r²SCAN+rVV10 gives the etch step (*N)SiF3 + H(g) → *N• + SiHF3(g) (H• breaking the last Si-N back bond, from the Si side; once the site has reacted with 2 HF) on β-Si₃N₄(0001) with NH₂ and NH coverages of 6.0 and 6.0 nm⁻² (supercell cross-section 1.50 nm²) a vibrational zero-point correction to ΔE_ads of the unreacted molecule of 0.06 eV and a zero-point vibrational energy (ZPVE) correction to the reaction energy, with reactants and products at infinite separation of 0.16 eV.
r²SCAN+rVV10 predicts that the reaction O-H* + SiCl4 → O-SiCl3* + HCl (first ligand exchange) on hydroxylated m-HfO₂(1̄11) surface with 2.3 nm⁻² terminal OH, 2.3 nm⁻² bridging OH and 2.3 nm⁻² H₂O (slab area 1.31 nm² per cell) (remark: includes a rearrangement of the surface; other bonds change too; that state lies past the path's highest saddle) has a ΔZPE_ads (pre-reaction state) of 0.05 eV.
r²SCAN+rVV10 gives the etch step (*O)3Si(SH) + HCl(g) → (*O)3SiCl + H2S(g) (HCl replacing SH) on (101)-oriented α-cristobalite SiO₂ with 4.9 single surface silanol groups per square nanometer (supercell cross-section 1.63 nm²) a vibrational zero-point correction to ΔE_ads of the unreacted molecule of 0.06 eV.
r²SCAN+rVV10 gives the reaction O-H* + MnCp2 → O-Mn(C5H5)* + CpH (first ligand exchange) on hydroxyl-terminated α-Al₂O₃(0001), 15.3 bridging OH per nm² (periodic surface cell, 1.37 nm²) a zero-point vibrational contribution to ΔE_ads in the pre-reaction state of 0.08 eV and a ZPE contribution to the overall reaction energy, with reactants and products both at infinite separation of -0.09 eV.
r²SCAN+rVV10 predicts that the ligand transfer F* + BCl3 → Cl* + BFCl2, which hands Cl to a top Al atom (originally bonded to 5 F; already with 2 Cl in place of as many F) on 5-coordinate surface site on α-AlF₃(011̄2) (1.92 nm^2 surface supercell) has a change in zero-point energy on adsorption, before reaction of 0.04 eV.
r²SCAN+rVV10 gives the reaction H2S(g) → SH* + H* (dissociative adsorption) at the two atoms of one dimer (bare As and bare As) on clean InAs(001)-(2×4)β2 (top dimer, 2.96 nm² surface cell) a zero-point vibrational contribution to ΔE_ads in the pre-reaction state of 0.06 eV and a ZPE(product) − ZPE(separated reactants) of 0.05 eV.
r²SCAN+rVV10 predicts that the reaction N2H4(g) → NH2* + NH2* (dissociative adsorption; NH2 goes to the Ga atom and NH2 to the N atom) at two bonded surface atoms (bare Ga and bare N) on clean GaN (101̄0) (periodic surface cell, 1.32 nm²) has a zero-point vibrational contribution to ΔE_ads in the pre-reaction state of 0.09 eV and a ZPE(product) − ZPE(separated reactants) of 0.00 eV.
r²SCAN+rVV10 predicts that the etch step (*Ge)2(*GeH)Ge• + FNO(g) → (*Ge)2(*GeH)GeF + NO(g) (the dangling bond taking F from FNO) on (2×1) Ge(100) with one hydrogen atom chemisorbed on each atom of the surface dimers (supercell cross-section 1.28 nm²) (remark: the adsorbed state has already changed a bond) has a vibrational zero-point correction to ΔE_ads of the unreacted molecule of 0 eV.
r²SCAN+rVV10 predicts that the ligand transfer F* + Sn(acac)2 → acac* + SnF(acac), which hands acac to a top Mg atom (originally bonded to 5 F) on MgF2(110) (1.58 nm² cell) has a change in zero-point energy on adsorption, before reaction of 0 eV and a ZPE(separated products) − ZPE(separated reactants) of -0.01 eV.
r²SCAN+rVV10 gives the ligand transfer F* + B(NMe2)3 → NMe2* + BF(NMe2)2, which hands NMe2 to a top Zn atom (originally bonded to 4 F and 1 O) on fluorine-passivated wurtzite ZnO(101̄0) with 11.9 fluorine atoms per nm² (1.34 nm^2 surface supercell) (remark: its electronic state is in doubt; the surface is metastable, as it has a lower form) a change in zero-point energy on adsorption, before reaction of -0.02 eV.
r²SCAN+rVV10 gives the reaction PH3(g) + Cl* → PH2* + HCl(g) (exchange with a surface group; the molecule's H atom bonds to the surface group's Cl atom, and the rest of the molecule stays on the surface) at a surface Al atom on otherwise clean AlSb(110) (a neighbouring Sb bears H, 1.61 nm² cell) a zero-point vibrational contribution to ΔE_ads in the pre-reaction state of 0.08 eV and a ZPE contribution to the overall reaction energy, with reactants and products both at infinite separation of -0.04 eV.
r²SCAN+rVV10 gives the etch step F2(g) → 2 F (together on a further Si), with the surface's Si-Si and Si-H parted, and Si-H formed (the first reaction of F2 near the Si-Si dimer bond of (*Si)2(*SiH)SiF) on (2×1) Si(100) with H on every dimer atom, one each (1.18 nm^2 surface supercell) a change in zero-point energy on adsorption, before reaction of 0.01 eV.
r²SCAN+rVV10 predicts that the etch step F2(g) → F (on a further Ge and a further Ge) + F (on the site's own Ge), with the surface's Ge-Ge and Ge-F parted, and Ge-F formed (the first reaction of F2 near the Ge-Ge back bond of (*Ge)(*Si)GeF2; once the site has reacted with 1 F2) on (100)-oriented Si₀.₅Ge₀.₅ with a 2×1 surface whose dimer atoms each carry one F (at a site with one Ge that starts bonded to F at 1.72, F at 1.78, Si at 2.40 and Ge at 2.43 Å, 1.22 nm² cell) (remark: one random arrangement of the alloy) has a vibrational zero-point correction to ΔE_ads of the unreacted molecule of 0.03 eV and a ZPE correction to ΔE_rxn (product relative to separated reactants) of 0.05 eV.
r²SCAN+rVV10 predicts that the ligand transfer F* + Al(C2H5)3 → C2H5* + AlF(C2H5)2, which hands C2H5 to a top Sc atom (originally bonded to 5 F) on fivefold site on the (100) surface of ScF₃ (1.62 nm^2 surface supercell) has a change in zero-point energy on adsorption, before reaction of 0.02 eV.
r²SCAN+rVV10 gives the reaction OH* + HCOOH → O2CH* + H2O (surface group's replacement) on amorphous InGaZnO4 with 6.9 OH per nm² (1.16 nm² cell) (remark: a more strongly bound state lies off this path; one patch of a glass that a learned potential made; the gas binds more strongly elsewhere, from where a barrier would be higher) a ΔZPE_ads (pre-reaction state) of 0.03 eV.